When Ti3Rh12Sn (P4/mmm) is calculated with r2SCAN, the plasma frequency is 4.40 eV, the rms band velocity at the Fermi level is 3.56 ×10⁵ m/s, the ρ$_{0λ}$ product is 10.0 ×10⁻¹⁶ Ω m², the minimum plasma frequency is 3.40 eV, the plasma frequency along the direction where it is highest is 4.82 eV and the product of bulk resistivity and mean free path (ρ$_{0λ}$) along the optimal axis is 8.49 ×10⁻¹⁶ Ω m².
We ran r2SCAN on NiPt (P2/m) and found that its plasma frequency is 5.19 eV, its rms band velocity at the Fermi level is 4.61 ×10⁵ m/s, its ρ$_{0λ}$ product is 10.2 ×10⁻¹⁶ Ω m², its minimum plasma frequency is 4.31 eV, its plasma frequency along the direction where it is highest is 6.44 eV and its product of bulk resistivity and mean free path (ρ$_{0λ}$) along the optimal axis is 6.54 ×10⁻¹⁶ Ω m².
When AuGe5Se4 (I4/mmm) is calculated with r2SCAN, the plasma frequency is 4.54 eV, the rms band velocity at the Fermi level is 9.20 ×10⁵ m/s, the ρ$_{0λ}$ product is 23.6 ×10⁻¹⁶ Ω m², the minimum plasma frequency is 4.21 eV, the plasma frequency along the direction where it is highest is 5.13 eV and the product of bulk resistivity and mean free path (ρ$_{0λ}$) along the optimal axis is 18.4 ×10⁻¹⁶ Ω m².
When K$_{2}$YPaS$_{4}$ (P2/m) is calculated with r2SCAN+rVV10, the plasma frequency is 0.50 eV, the rms band velocity at the Fermi level is 1.06 ×10⁵ m/s, the ρ$_{0λ}$ product is 259 ×10⁻¹⁶ Ω m², the minimum plasma frequency is 0.20 eV, the plasma frequency along the direction where it is highest is 0.61 eV and the product of bulk resistivity and mean free path (ρ$_{0λ}$) along the optimal axis is 181 ×10⁻¹⁶ Ω m².
We ran r2SCAN on Pt6AlGe (P4/mmm) and found that its plasma frequency is 3.02 eV, its rms band velocity at the Fermi level is 3.29 ×10⁵ m/s, its ρ$_{0λ}$ product is 19.0 ×10⁻¹⁶ Ω m², its minimum plasma frequency is 2.96 eV, its plasma frequency along the direction where it is highest is 3.04 eV and its product of bulk resistivity and mean free path (ρ$_{0λ}$) along the optimal axis is 18.8 ×10⁻¹⁶ Ω m².
We ran r2SCAN on MgAg$_{2}$Au$_{2}$ (C2/m) and found that its plasma frequency is 8.08 eV, its rms band velocity at the Fermi level is 12.8 ×10⁵ m/s, its ρ$_{0λ}$ product is 9.74 ×10⁻¹⁶ Ω m², its minimum plasma frequency is 7.71 eV, its plasma frequency along the direction where it is highest is 8.58 eV and its product of bulk resistivity and mean free path (ρ$_{0λ}$) along the optimal axis is 8.65 ×10⁻¹⁶ Ω m².
We ran r2SCAN on CaGe (Cmcm) and found that its plasma frequency is 2.41 eV, its rms band velocity at the Fermi level is 3.74 ×10⁵ m/s, its ρ$_{0λ}$ product is 35.0 ×10⁻¹⁶ Ω m², its minimum plasma frequency is 1.61 eV, its plasma frequency along the direction where it is highest is 2.94 eV and its product of bulk resistivity and mean free path (ρ$_{0λ}$) along the optimal axis is 27.9 ×10⁻¹⁶ Ω m².
We ran r2SCAN on YV$_{2}$Co$_{10}$ (Immm) and found that its plasma frequency is 2.34 eV, its rms band velocity at the Fermi level is 1.80 ×10⁵ m/s, its ρ$_{0λ}$ product is 19.1 ×10⁻¹⁶ Ω m², its minimum plasma frequency is 2.09 eV, its plasma frequency along the direction where it is highest is 2.65 eV and its product of bulk resistivity and mean free path (ρ$_{0λ}$) along the optimal axis is 16.3 ×10⁻¹⁶ Ω m².
We ran r2SCAN on FeNi$_{3}$ (Imm2) and found that its plasma frequency is 6.49 eV, its rms band velocity at the Fermi level is 4.08 ×10⁵ m/s, its ρ$_{0λ}$ product is 6.68 ×10⁻¹⁶ Ω m², its minimum plasma frequency is 5.93 eV, its plasma frequency along the direction where it is highest is 7.34 eV and its product of bulk resistivity and mean free path (ρ$_{0λ}$) along the optimal axis is 4.33 ×10⁻¹⁶ Ω m².
When NiRh6Ir (C2/m) is calculated with r2SCAN, the plasma frequency is 4.45 eV, the rms band velocity at the Fermi level is 2.98 ×10⁵ m/s, the ρ$_{0λ}$ product is 8.16 ×10⁻¹⁶ Ω m², the minimum plasma frequency is 4.34 eV, the plasma frequency along the direction where it is highest is 4.62 eV and the product of bulk resistivity and mean free path (ρ$_{0λ}$) along the optimal axis is 7.83 ×10⁻¹⁶ Ω m².
We ran r2SCAN on Ca$_{3}$Ga$_{2}$Sn$_{2}$ (C2/m) and found that its plasma frequency is 3.20 eV, its rms band velocity at the Fermi level is 5.94 ×10⁵ m/s, its ρ$_{0λ}$ product is 29.9 ×10⁻¹⁶ Ω m², its minimum plasma frequency is 2.08 eV, its plasma frequency along the direction where it is highest is 4.15 eV and its product of bulk resistivity and mean free path (ρ$_{0λ}$) along the optimal axis is 19.4 ×10⁻¹⁶ Ω m².
We ran r2SCAN on Hf$_{2}$CN (R$\bar{3}$m) and found that its plasma frequency is 6.78 eV, its rms band velocity at the Fermi level is 9.70 ×10⁵ m/s, its ρ$_{0λ}$ product is 10.8 ×10⁻¹⁶ Ω m², its minimum plasma frequency is 6.60 eV, its plasma frequency along the direction where it is highest is 6.86 eV and its product of bulk resistivity and mean free path (ρ$_{0λ}$) along the optimal axis is 10.6 ×10⁻¹⁶ Ω m².
We ran r2SCAN on BaNi2Ge (Pmmn) and found that its plasma frequency is 3.46 eV, its rms band velocity at the Fermi level is 4.55 ×10⁵ m/s, its ρ$_{0λ}$ product is 20.6 ×10⁻¹⁶ Ω m², its minimum plasma frequency is 1.36 eV, its plasma frequency along the direction where it is highest is 4.24 eV and its product of bulk resistivity and mean free path (ρ$_{0λ}$) along the optimal axis is 13.8 ×10⁻¹⁶ Ω m².
When CaLa$_{2}$Rh$_{4}$As$_{3}$ (P$\bar{4}$m2) is calculated with r2SCAN, the plasma frequency is 1.79 eV, the rms band velocity at the Fermi level is 3.00 ×10⁵ m/s, the ρ$_{0λ}$ product is 48.9 ×10⁻¹⁶ Ω m², the minimum plasma frequency is 1.72 eV, the plasma frequency along the direction where it is highest is 1.93 eV and the product of bulk resistivity and mean free path (ρ$_{0λ}$) along the optimal axis is 47.5 ×10⁻¹⁶ Ω m².
We ran r2SCAN on Ni$_{2}$InP (Pmmn) and found that its plasma frequency is 4.79 eV, its rms band velocity at the Fermi level is 5.67 ×10⁵ m/s, its ρ$_{0λ}$ product is 12.7 ×10⁻¹⁶ Ω m², its minimum plasma frequency is 3.49 eV, its plasma frequency along the direction where it is highest is 5.98 eV and its product of bulk resistivity and mean free path (ρ$_{0λ}$) along the optimal axis is 8.70 ×10⁻¹⁶ Ω m².
We ran r2SCAN on Sc6PdAs2Se3 (C2/m) and found that its plasma frequency is 2.49 eV, its rms band velocity at the Fermi level is 3.09 ×10⁵ m/s, its ρ$_{0λ}$ product is 26.4 ×10⁻¹⁶ Ω m², its minimum plasma frequency is 1.91 eV, its plasma frequency along the direction where it is highest is 2.84 eV and its product of bulk resistivity and mean free path (ρ$_{0λ}$) along the optimal axis is 22.3 ×10⁻¹⁶ Ω m².